Compound; Space group; Functional; Result
MnSO4 (manganese sulfate); Pnma; r2SCAN+U and HSE06; "optical dielectric constant 2.70; ionic dielectric constant 6.92; RI 1.64; birefringence Δn 0.008; electronic zero-frequency reflectivity R(0) 0.059; electronic polarizability αe 6.43 Å³ per formula unit"
Cu2CdSiSe4; I-42m; HSE06 hybrid DFT; "optical dielectric constant 7.21; RI 2.69; birefringence Δn 0.010; electronic zero-frequency reflectivity R(0) 0.209; electronic polarizability αe 28.8 Å³ per formula unit"
Ga2V2O7; C2/c; r2SCAN+U and HSE06; "optical dielectric constant 4.48; ionic dielectric constant 11.9; RI 2.12; birefringence Δn 0.261; electronic zero-frequency reflectivity R(0) 0.128; electronic polarizability αe 16.8 Å³ per formula unit"
La3CuO6; P2/m; r2SCAN meta-GGA; "optical dielectric constant 5.31; ionic dielectric constant 13.1; RI 2.30; birefringence Δn 0.377; electronic zero-frequency reflectivity R(0) 0.156; electronic polarizability αe 20.9 Å³ per formula unit"